DFT results

When a neutral Sb vacancy in B2AsSb in P-4m2 (32-atom cell) is calculated with PW91, the calculated occupied-unoccupied gap is 0.000 eV. When trigonal In2Ga2Se3Te in P3m1, No. 156 is calculated with PBE+D3(BJ), the calculated occupied-unoccupied gap is 0.174 eV. We ran DFT-LDA on the point defect Fe_Ga (site 4 of 4) in triclinic Ga4Te3S in P1, No. 1 (1 of 16 replaced) (remark: doubtful: the moment doesn't fit the electron count, so bands are partly filled on this k-mesh) and found that its calculated occupied-unoccupied gap is 0.000 eV. When the point defect Nb_Sn in 4H-SnSe2 (biaxial ε∥ = -3% on (0001), doping level 1/8) is calculated with PBE+D3(BJ) (remark: doubtful: the moment doesn't fit the electron count, so bands are partly filled on this k-mesh), the calculated occupied-unoccupied gap is 0.000 eV. We ran BLYP on the point defect Ga_In^0 (site 1 of 4) in trigonal In2GaSbAs2 in P3m1, No. 156 (48-atom simulation cell) and found that its calculated occupied-unoccupied gap is 0.000 eV. We ran vdW-DF-cx on the point defect V_Te^0 in trigonal Mo2Se3Te in P3m1, No. 156 (24-atom simulation cell) and found that its calculated occupied-unoccupied gap is 0.179 eV. When rhombohedral InGaPAs in R3m, No. 160 is calculated with PBE+D3(BJ), the calculated occupied-unoccupied gap is 0.141 eV. When the point defect V_S^0 (site 1 of 3) in trigonal Mo2S3Te in P3m1, No. 156 (24-atom simulation cell) is calculated with rVV10, the calculated occupied-unoccupied gap is 0.000 eV. We ran DFT (PBEsol) on the point defect Vac_V^0 in tetragonal VCoSi in I-4m2, No. 119 (biaxially strained by -1% in the (001) plane (ordered-cell indices), supercell of 24 atoms) (remark: doubtful: the moment doesn't fit the electron count, so bands are partly filled on this k-mesh) and found that its calculated occupied-unoccupied gap is 0.000 eV. When the point defect N_O (site 5 of 5) in orthorhombic Ba2TiSnO6 in Pmm2, No. 25 (1 of 24 replaced) is calculated with r²SCAN+D3(BJ), the calculated occupied-unoccupied gap is 1.081 eV. When triclinic Sb4Te5Se in P1, No. 1 is calculated with DFT (PBE), the calculated occupied-unoccupied gap is 0.092 eV. When the point defect V_Ga^0 (site 2 of 2) in trigonal InGa5As6 in P31m, No. 157 (36-atom simulation cell) is calculated with DFT (PBEsol), the calculated occupied-unoccupied gap is 0.000 eV.